With ωB97X-D3(BJ), we obtain for the product complex of the gas-phase protolysis Cu(hfac)(vtms) + HI → Cu(vtms)I + Hhfac (singlet; Hhfac: hexafluoroacetylacetone (enol), hfac: hexafluoroacetylacetonate, vtms: vinyltrimethylsilane, SiC5H12) a H–O separation for the bond created by the reaction of 0.99 Å and a Mayer bond order of the H–O bond formed in the reaction of 0.88.

With ωB97X-D3(BJ), we obtain for the transition state of the gas-phase silylation Ir(acac)3 + SiH4 → Ir(SiH3)(acac)2 + Hacac (singlet path; Hacac: acetylacetone (enol), acac: acetylacetonate) a H···O separation in the nascent bond of 1.39 Å and a BO_Mayer(H–O) of the forming bond of 0.23.

With ωB97X-D3(BJ), we obtain for the product complex (PC) for Nb(CH3O)5 + HI → Nb(CH3O)4I + CH3OH (protolysis, gas phase) (total electron spin 0) a H–O separation for the bond created by the reaction of 0.97 Å and a Mayer bond order of the H–O bond formed in the reaction of 0.91.